When a dilute Hg solute in PtSi2 (Pnnm) is calculated with DFT (r2SCAN), the E_sol(Hg) is 1.59 eV, the Hg solution enthalpy at saturation is 1.59 eV and the Hg solute misfit volume ΔV is 9.2 Å3.
When a dilute Hg solute in Hf3TiN (C2/m) is calculated with DFT (r2SCAN), the E_sol(Hg) is 0.91 eV, the Hg solution enthalpy at saturation is 1.36 eV and the Hg solute misfit volume ΔV is -1.6 Å3.